r²SCAN run on Hg2 Mg1 Y1 (No. 225) finished: formation energy = -0.52 eV per atom
r2SCAN+rVV10 run on Fr2 I6 K1 Yb1 (No. 225) finished: formation energy = -1.59 eV per atom
r²SCAN run on As1 C2 Ga1 Ta4 (No. 187) finished: formation energy = -0.60 eV per atom
r2SCAN+U+rVV10 run on Mn1 O6 Te1 Tl2 (No. 163) finished: formation energy = -1.35 eV per atom
r²SCAN run on P1 Si6 V10 (No. 162) finished: formation energy = -0.66 eV per atom
r²SCAN run on Ga3 Ru4 Zr2 (No. 12) finished: formation energy = -0.54 eV per atom
r²SCAN run on Li1 Rh1 Sn1 Zn1 (No. 216) finished: formation energy = -0.46 eV per atom
r²SCAN run on Mg2 Pt1 Sn1 Sr1 (No. 107) finished: formation energy = -0.66 eV per atom
r2SCAN+rVV10 run on I6 In2 Pb1 (No. 146) finished: formation energy = -0.59 eV per atom
r2SCAN+U run on Sr3Ta2MoO9 (P-3m1) finished: formation energy = -3.12 eV per atom
r2SCAN+rVV10 run on C₉H₁₉O₅P (No. 2) finished: formation energy = -0.50 eV per atom
r²SCAN run on Rh1 Sr1 Zr1 (No. 129) finished: formation energy = -0.48 eV per atom
r²SCAN run on K3 La1 O7 Si2 (No. 194) finished: formation energy = -2.89 eV per atom
r²SCAN run on Cu3Al (P4/mmm) finished: formation energy = -0.15 eV per atom; vs measured: Cu3Al (phase not stated): formation enthalpy = -16.8 kcal/mol (298 K)
r2SCAN+rVV10 run on Ba1 Bi1 Pt1 (No. 187) finished: formation energy = -0.86 eV per atom
r2SCAN+rVV10 run on SrCaI4 (P2/m) finished: formation energy = -1.88 eV per atom
r2SCAN+rVV10 run on Br2 I2 Pa1 (No. 65) finished: formation energy = -1.35 eV per atom
r²SCAN run on Ba2 Hf1 O6 Ti1 (No. 225) finished: formation energy = -3.53 eV per atom
r²SCAN run on Mn7 Ta6 (No. 166) finished: formation energy = -0.09 eV per atom
r²SCAN run on cubic perovskite barium ruthenium trioxide (No. 221) finished: formation energy = -2.01 eV per atom
r²SCAN run on Ca2 P1 Pt2 (No. 15) finished: formation energy = -1.08 eV per atom
r²SCAN run on F6 Hg1 K1 Rb1 (No. 156) finished: formation energy = -2.00 eV per atom
r²SCAN run on Co5 Ga6 (No. 71) finished: formation energy = -0.18 eV per atom
r²SCAN run on Ca4 Sc1 Zn5 (No. 123) finished: formation energy = -0.25 eV per atom
r²SCAN run on Be1 F3 In1 (No. 62) finished: formation energy = -2.78 eV per atom
r2SCAN+rVV10 run on Na3 Sm2 Tb1 Te6 (No. 12) finished: formation energy = -1.58 eV per atom
r²SCAN run on Ge5 Sc2 (No. 59) finished: formation energy = -0.47 eV per atom
r2SCAN+U run on F8 K1 Pu1 Sn2 (No. 2) finished: formation energy = -3.08 eV per atom
r2SCAN+rVV10 run on O2 Rh1 Tl1 (No. 11) finished: formation energy = -0.83 eV per atom
r2SCAN+rVV10 run on Br1 Cu1 O2 Ra2 (No. 166) finished: formation energy = -2.16 eV per atom
r²SCAN run on Fe13 Si2 (No. 2) finished: formation energy = -0.12 eV per atom
r2SCAN+U run on Fe1 La2 O6 Zn1 (No. 148) finished: formation energy = -2.71 eV per atom